Calculated properties

Q: What does DFT-r2SCAN give for an H atom (of a hydroxyl; nearest O at 0.969 and 2.31 Å; its O has Ga at 1.83 Å (which has 4 O)) at interstitial H (charge -1; as a hydroxyl; nearest metals Ga at 2.3 Å, Ga at 2.8 Å, In at 3.3 Å, In at 3.3 Å and In at 3.6 Å) in InGaZnO4 (amorphous, quench rate = 270 K/ps) (remark: such values missed their lab check, which had only other elements; a learned potential made the glass; metals trap two of the electrons, and in HSE06 such forms are almost never as stable as charge +1)?
A: The NQCC C_Q for ²H is 0.297 MHz and the asymmetry parameter of the nuclear quadrupole interaction is 0.05.